zinc-blende SnC (F-43m), (110) surface, 7.2 Å film, hydrogen-capped; GGA-PBE; IP 4.61 eV